Task: estimate the HSE06 fit to orders result for orthorhombic gadolinium manganite (transition: Curie).
Answer: mean-field Curie temperature by the fit to orders in HSE06 83 K, Curie-Weiss temperature by the fit to orders in HSE06 -26 K, magnon bandwidth by the fit to orders in HSE06 23 meV and spin-wave stiffness by the fit to orders in HSE06 33 meV Å²
Experiment gives it a Curie-Weiss temperature of -34.4 K (orthorhombic perovskite, polycrystal, Curie-Weiss fit of susceptibility).